Computed values

Hf-Zr-Ag compound HfZr<sub>2</sub>Ag, film with its surfaces parallel to the (110) planes, t ≈ 9 Å, outermost Zr atoms replaced with Nb; HSE; theoretical band gap 0.00 eV
Ca-Zr-Pd compound Ca<sub>3</sub>ZrPd<sub>4</sub> (P4/mmm, No. 123), (110)-oriented surface, t<sub>film</sub> = 7.2 Å; HISS; theoretical band gap 0.00 eV
Ru-Rh-Zn-Sn compound RuRhZnSn (F-43m, No. 216), (110)-oriented surface, t<sub>film</sub> = 8.7 Å; r²SCAN; theoretical band gap 0.00 eV
Rh-Pt-Bi compound RhPt<sub>2</sub>Bi<sub>4</sub> (C2/m, No. 12), (001)-oriented surface, t<sub>film</sub> = 6.1 Å; MS1; theoretical band gap 0.00 eV
Pb8Sn2Se3S3Te4 (Amm2); r²SCANh; theoretical band gap 0.92 eV
zirconium zinc nitride (Zr<sub>2</sub>ZnN) (Cmcm, No. 63), (001)-oriented surface, t<sub>film</sub> = 6.6 Å; HSE; theoretical band gap 0.00 eV
titanium selenide (Ti<sub>2</sub>Se<sub>3</sub>) (R-3c, No. 167), (10-11)-oriented surface, t<sub>film</sub> = 10.3 Å; HSEsol; theoretical band gap 0.37 eV
Cs2TaBr6 (Fm-3m); r²SCAN; theoretical band gap 0.00 eV